RhSbSe4 in C2/m by r2SCAN+rVV10 -> in-plane me* 1.7 m_e, conduction-band density-of-states effective mass 3.3 m_e, NC (300 K) 1.5e+20 per cm³, CB1–CB2 separation 1.06 eV, hole effective mass 0.47 m_e, in-plane hole effective mass 1.6 m_e
tetragonal Be2SrAsP in #107 by r2SCAN -> conduction-band effective mass 0.59 m_e
tetragonal InPd5S in #123 by r2SCAN -> Pd–S nearest-neighbor distance 2.47 angstrom, Pd–In nearest-neighbor distance 2.83 angstrom
monoclinic InAu2La8 in #12 by r2SCAN -> occupation n_5d per La atom 2.3, occupied La 5d band center relative to the Fermi level -1.20 eV, occupation n_4f per La atom 0.1, occupied La 4f band center relative to the Fermi level -1.05 eV, occupation n_5d per Au atom 9.5, occupied Au 5d band center relative to the Fermi level -5.05 eV
orthorhombic NbPN3 in #38 by r2SCAN -> mean net atomic charge of Nb from Bader analysis 2.18 e, mean net atomic charge of P from Bader analysis 3.57 e, mean net atomic charge of N from Bader analysis -1.92 e
orthorhombic In4Pd4Mg3 in #71 by r2SCAN -> Pd 4d partial density of states at the Fermi level per eV per Pd atom 0.18, In 5s partial density of states at the Fermi level per eV per In atom 0.12, In 5p partial density of states at the Fermi level per eV per In atom 0.45
triclinic C10H8ClN3O2Zn in #2 by r2SCAN+rVV10 -> volume per atom 10.3 Å^3/atom
trigonal Cu8HfMg3 in #156 by r2SCAN -> mean Mg Bader volume 6.0 Å3, mean Hf Bader volume 15.9 Å3, mean Cu Bader volume 16.9 Å3
orthorhombic Ag2Mg9Sr3 in #71 by r2SCAN -> mean Sr Bader volume 23.3 Å3, mean Mg Bader volume 23.2 Å3, mean Ag Bader volume 54.6 Å3
Sr3In2Ge2 in Immm by r2SCAN -> imaginary part of the dielectric constant due to interband transitions at 3 eV 13, imaginary part of the dielectric constant due to interband transitions at 5 eV 5.7
monoclinic SrBrCl in #11 by r2SCAN+rVV10 -> energy above hull (E_hull) 62 meV per atom, atomization energy per atom 4.23 eV per atom, crystal density 3.52 g/cm³
tetragonal RuLi2O4 in #91 by r2SCAN -> worst-axis ρ0λ 187 ×10⁻¹⁶ Ω m², spin polarization of the current 100 %
Cs2Ni2PaS4 in C2/m by r2SCAN -> mean net atomic charge of Cs from Bader analysis 0.77 e, mean net atomic charge of Ni from Bader analysis 0.37 e, mean net atomic charge of Pa from Bader analysis 2.17 e, mean net atomic charge of S from Bader analysis -1.11 e
monoclinic AgMn6P7O24 in #11 by r2SCAN+U -> occupation n_4d per Ag atom 10, occupied Ag 4d band center relative to the valence band maximum -2.24 eV, occupation n_3d per Mn atom 5.2, occupied Mn 3d band center relative to the valence band maximum -2.32 eV, occupation n_3p per P atom 1.1, occupied P 3p band center relative to the valence band maximum -6.85 eV
orthorhombic RuNpCu2O8 in #65 by HSE06 -> computed Eg^dir 0.45 eV
tetragonal Zn2Mg6Ca in #123 by r2SCAN (remark: metallic, and in good metals electrons carry most of the heat) -> ratio of bulk modulus to shear modulus 2.53, longitudinal sound velocity 4.93 km s⁻¹, transverse wave speed cT 2.51 km s⁻¹, average sound velocity 2.81 km s⁻¹, θD 297 K, κ_min 0.69 W/(m K)